Formula; Space group; Method; Result
BeZn2O3; Cmc21, #36; PET-OMat-S (machine-learned potential); "isotropic average of the lattice thermal conductivity tensor at 300 K 16.69 W/m·K; average lattice thermal conductivity of the isotopically pure crystal at 300 K 17.87 W/m·K"
Ti2NAs; R3m; GGA-PBEsol; Debye characteristic temperature from elastic data 643.4 K